Q: What does HSE06 give for an extra S atom at the dangling bond of a C atom bound to three Si atoms near the interface of SiO2 on the (0001) and (000-1) faces of 4H-SiC (interface 2 (SiO2 on the carbon face, (000-1), of 4H-SiC), 1.0 Å into the 4H-SiC) (remark: one site in one model)?
A: The net spin moment (charge state +1) is 2 μB, the length of the S atom's shortest bond, to C (charge state +1) is 1.671 Å, the intrinsic atomic orbital (IAO) charge of the S atom (charge state +1) is 0.46 e and the largest Hirshfeld spin of one atom, on S (charge state +1) is 1.02 μB.